At the r2SCAN+rVV10 level, the W monomer on Mo(110) with a quarter of the first-layer atoms replaced by Ta (remark: not checked against measurements; the added element's arrangement is assumed) shows an Ea for hopping along the fast-diffusion direction of 1.319 eV.
At the PBEsol on HSE06 geometries level, B on Si's site next to Hf on Si's site in beta-Si3N4 (space group P63/m) (charge 0, spin 1/2, about Cs symmetry, nucleus: N with 1 B at 1.56 Å and 2 Si at 1.73 to 1.74 Å, 2.5 Å from the atom with the most spin, mean of 2 alike) shows a ¹⁴N isotropic hyperfine coupling constant of 3.13 MHz, a dipolar hyperfine coupling T of ¹⁴N (A∥ = A_iso + 2T) of 3.37 MHz, a ¹⁴N nuclear quadrupole coupling constant of -2.09 MHz and a Voronoi spin population of the atom of 0.063 electrons.
According to hybrid DFT (HSE06), a regular Si-Si bond with added OH near the interface of SiO2 on Si0.75Ge0.25(001) strained to Si (Si0.75Ge0.25 side of interface 1, d = 1.6 Å) (remark: one site in one model; one charge is only metastable; a lower structure may be missing; its depth differs with its charge; this method missed its lab check) has a Fermi level position above the Si0.75Ge0.25 VBM where the stable charge state changes between +1 and 0 of 1.30 eV and a Fermi level position above the Si0.75Ge0.25 VBM where the stable charge state changes between +1 and -1 of 0.92 eV.
According to hybrid DFT (HSE06), a B interstitial (B_{i}) in indium aluminum phosphide InAl3P4 (space group P-43m) (alloy with an ordered atomic arrangement) has a dNN(B–P) at q = +3 of 2.08 Å, a dNN(B–P) at q = 0 of 1.89 Å and a dNN(B–P) at q = -1 of 1.95 Å.
At the r2SCAN ΔSCF on r2SCAN+rVV10 geometries level, a surface O atom (bonded to 2 La, and to Ti of the adsorbate; level with the adsorbate-free surface's top heavy atom; one of 2 alike) beside the adsorbed product of the step O-H* + O-Ti(NMe2)3* → (O)2Ti(NMe2)2* + HNMe2 (earlier: Ti(NMe2)4 binds at O-H and loses NMe2 as HNMe2) on hydroxyl-covered hexagonal La2O3(0001) bearing 10.0 OH groups per square nanometer (adsorbed at an areal density of 0.83/nm²) (remark: its lab check passed, but had no case like this; one of several forms of this termination; the surface is metastable, as it has a lower form; the substrate's O line converged slowly; the product may have lower forms) shows an O 1s XPS shift due to initial-state effects, measured from the substrate's own peak of 0.85 eV.
According to DFT (r2SCAN), a Cl interstitial (Cl_{i}) in niobium nitride Nb2N (space group P-31m) (a further low-energy position, kick-out configuration with Cl in place of N and host N off its regular sites, Cl neighboring 6 Nb and lying 0.04 Å off the closest ideal N site) has a Cl Bader charge of -1.25 e and a volume of the Cl atom's Bader basin of 14.4 Å3.
At the HSE06 on r2SCAN geometries level, an O atom (bonded to 2 Ga and 1 Zn; 3.07 Å from the defect) at an O vacancy with one H 2.3 Å away (charge -1; as H on metal; the missing O was bonded to 2 Ga and 1 Zn; the metals nearest to the vacant site are Ga at 1.6 Å, Ga at 1.8 Å, Zn at 2.5 Å, Zn at 2.9 Å and Zn at 3.3 Å) in Ga-Zn-O in the amorphous phase (Ga:Zn at. ratio 1:5) (remark: such values missed their lab check; a learned potential made the glass; metals trap two of the electrons, and in HSE06 such forms are almost never as stable as charge +1) shows a ¹⁷O quadrupolar coupling constant C_Q of 4.75 MHz.
At the LAK on r2SCAN geometries level, an O atom (bonded to 2 In and 2 Zn; 2.80 Å from the defect) at interstitial H (charge +1; as a hydroxyl; nearest metals Zn at 2.5 Å, In at 2.5 Å, In at 2.8 Å, In at 2.9 Å and Ga at 2.9 Å) in amorphous In-Ga-Zn oxide (In:Ga:Zn = 3:1:2) (remark: such values missed their lab check; a learned potential made the glass) shows a ¹⁷O quadrupolar coupling constant C_Q of 2.20 MHz.
According to HSE06//r2SCAN+rVV10, fluorinated monoclinic ZrO2(001), with 7.5 bridging F per nm², after replacing 1.9 O per nm² by 2 F each (A = 1.07 nm² per surface cell) (remark: a rebuilt layer, which a real surface needn't reach) has a valence band edge of the top half of the slab, referenced to the vacuum level of -9.72 eV and a LUMO energy of the top half of the slab with respect to the vacuum level of -4.07 eV.
According to PBE0-D3(BJ)//ωB97X-D3(BJ), the gas-phase reaction Hf(MeCp)2(CH3)2 + SiH(NH2)3 → HfH(MeCp)2(CH3) + Si(CH3)(NH2)3 (second reactant: a molecular model of a hydride on nitride; surface modeled: silicon nitride) (remark: not checked against measurements) has a H(TS) − H(separated reactants) at 298 K on the singlet (S = 0) surface of 61.0 kJ mol⁻¹.
According to r2SCAN on HSE06 geometries, vanadium (V, which isn't a vacancy) on Hf's site in monoclinic HfO2 (space group P21/c) (charge 0, spin 1/2, about C1 symmetry, nucleus: O with 1 V at 1.88 Å and 2 Hf at 2.10 to 2.17 Å, 1.88 Å from the atom with the most spin) has a ¹⁷O quadrupolar coupling constant CQ of -2.60 MHz and a Voronoi spin population of the atom of -0.012 electrons.
According to DFT (r2SCAN), an O atom (bonded to 1 In and 3 Zn; 3.21 Å from the defect) at an O vacancy (charge 0; the missing O was bonded to 4 Zn; nearest metals Zn at 1.6 Å, Zn at 1.7 Å, Zn at 1.8 Å, Zn at 2.5 Å and In at 3.0 Å) in In-Zn-O in the amorphous phase (In:Zn at. ratio 1:5) (remark: such values missed their lab check; a learned potential made the glass; it may ionize in a larger cell) has a ¹⁷O quadrupolar coupling constant C_Q of 2.16 MHz and a quadrupole asymmetry parameter η of 0.10.
According to r2SCAN on HSE06 geometries, Cl on O's site next to Si on Al's site in α-Al2O3 (space group R-3c) (charge +1, spin 1/2, about C1 symmetry, nucleus: O with 1 Si at 1.72 Å and 3 Al at 1.89 to 2.15 Å, 1.72 Å from the atom with the most spin) (remark: this charge is never the stable one; the sign means little, as η is near 1) has a ¹⁷O quadrupolar coupling constant CQ of -2.99 MHz.
According to RPBE, interfacial diffusion of F along the Ti-terminated Rh(111)–TiN(111) coincidence boundary (16:13 coincidence cell, rotation angle 13.9°, TiN strained by -0.4% and -0.4%) (remark: the same calculation in r2SCAN missed its lab check; an idealized interface) has an activation energy for diffusion along [-101] (including any defect formation energy) of 1.69 eV, an activation energy for diffusion along [1-21] (including any defect formation energy) of 1.69 eV, an activation energy in the easiest direction minus the bulk value of -0.64 eV and a Qgb,min − Q_bulk + E_seg of -2.67 eV.
At the DFT-PBEsol level, a single quintuple layer of Ga2SeTe2 in the α-In2Se3 type with Te-Ga-Se-Ga-Te atomic sheets from the bottom (in a form with both metals fourfold, on its own relaxed lattice) (remark: not checked against measurements; the gap closes away from the polar form, so it's sensitive to the k-mesh) shows a total-energy difference E − E(polar) of -40.98 meV per 5-atom cell.
At the harmonic transition-state theory on RPBE//rev-vdW-DF2 level, the reaction Sc(Me-amd)3* → Sc(CH3NC(CH3)NCH2)(Me-amd)2* + H* on Al/Sc-terminated Al3Sc(111) precovered with 6.9 CH3 per nm² (2.03 nm² cell, Me-amd: N,N'-dimethylacetamidinate) (remark: may be too fast, as any rise to the separated fragments isn't counted) shows a log10(reaction probability per collision from the gas) at 300 °C, site blocking by the layer ignored of -29.7.
According to PBEsol on rescaled r2SCAN geometries, N trapped at a vacancy in Ta (space group Im-3m) (remark: not checked against measurements) has a base-10 logarithm of the number of vacancies per host atom needed to bind half of the nitrogen atoms at 100 °C of -6.0, a base-10 logarithm of the number of vacancies per host atom needed to bind half of the nitrogen atoms at 400 °C of -3.7 and a base-10 logarithm of the number of vacancies per host atom needed to bind half of the nitrogen atoms at 800 °C of -2.7.
According to HSE06 (relaxed in HSE06), interstitial H in amorphous Ga-Sn oxide (Ga:Sn = 1:1) (remark: a learned potential made the glass; not checked against measurements; in r2SCAN it would probably ionise first at some sites) has a SD over sites of the lowest one-hop barrier, H moving among the metal atoms, q = -1 of 0.62 eV.
At the DD-PBE0 on HSE06 geometries level, F on O's site next to Ga on Hf's site in HfZrO4 (space group Pc) (polar orthorhombic phase, Hf and Zr in alternate (001) planes, charge +1, spin 1/2, on the O site with 2 Hf and 1 Zr at a mean 2.11 Å, about C1 symmetry, nucleus: Zr with 7 O at 2.02 to 2.37 Å, 2.37 Å from the atom with the most spin) (remark: a lower, rearranged state exists; the isotropic part is numerically unsure by about 3 MHz; the isotropic part lacks core polarization) shows an a_iso(⁹¹Zr) of 7.92 MHz.
According to hybrid DFT (HSE06), the La-P pair (LaZr–PSi) in zircon-type ZrSiO4 (lowest-energy configuration for each charge state) (remark: the supercell may bias an open shell's anisotropy; not checked against measurements) has a sensitivity of the defect formation energy to biaxial tensile strain in the (001) plane, charge state +1, electron chemical potential at the VBM of -311 meV/%, a strain derivative of the defect formation energy for uniaxial stress along [100] (tensile strain positive), charge state +1, EF at the VBM, minimum over defect orientations of -165 meV/% and a formation energy change per unit tensile strain under [100] uniaxial stress, highest value over orientations, q = +1, EF at the valence band maximum of -132 meV/%.
At the r2SCAN+rVV10//rev-vdW-DF2 level, SiF3CH3 on the Si-terminated (110) surface of Mo5Si3 (remark: the same calculation in rev-vdW-DF2 missed its lab check on binding energies) shows a harmonic ΔG_ads at 200 °C, 10 Pa of 0.79 eV, a harmonic ΔG_ads at 300 °C, 10 Pa of 1.01 eV and a harmonic ΔG_ads at 400 °C, 10 Pa of 1.23 eV.
According to r2SCAN ΔSCF on r2SCAN+rVV10 geometries, a surface Ti atom (bonded to 5 O, and to N of the adsorbate; 1.6 Å below the adsorbate-free surface's top heavy atom) beside intact adsorbed trisilylamine on hydroxylated anatase TiO2(001), with 4.7 terminal OH per nm² (coverage 0.78 per nm²) (remark: its lab check passed, but had no case like this; the real surface's full reconstruction is left out; less sure for a transition metal in a compound) has a Ti 2p3/2 binding energy shift relative to the substrate peak of -0.10 eV, a Ti 2p3/2 XPS shift due to initial-state effects, measured from the substrate's own peak of -0.14 eV and a Ti 2p3/2 core-level shift from the substrate line (final-state part only) of 0.04 eV.
At the HSE06 on r2SCAN geometries level, a Zn atom (neighbours O at 1.90, 1.95, 2.01 and 2.11 Å; nearest metal Zn at 3.18 Å; 3.47 Å from the defect) at interstitial H (charge +1; as a hydroxyl; nearest metals Ga at 2.5 Å, Zn at 2.5 Å, Zn at 2.8 Å, Ga at 3.0 Å and Zn at 3.3 Å) in Ga-Zn-O in the amorphous phase (Ga:Zn at. ratio 1:2) (remark: such values missed their lab check; a learned potential made the glass; includes a lasting rearrangement of the glass) shows a ⁶⁷Zn quadrupole coupling C_Q (eQV_zz/h) of -22.4 MHz and a quadrupole asymmetry parameter η of 0.65.
According to harmonic transition-state theory on optB88-vdW//rev-vdW-DF2, the reaction RuO(EtCp)* → RuO* + (EtCp)* on Ru(10-11) (remark: the same calculation in rev-vdW-DF2 missed its lab check on barriers; DFT didn't follow the whole path) has a lg(k_fwd/s⁻¹) at 200 °C of -1.5, a lg(k_fwd/s⁻¹) at 300 °C of 0.8, a lg(k_fwd/s⁻¹) at 400 °C of 2.5 and a log10 of the backward rate constant in site⁻¹ s⁻¹ at 300 °C and unit coverages of -0.4.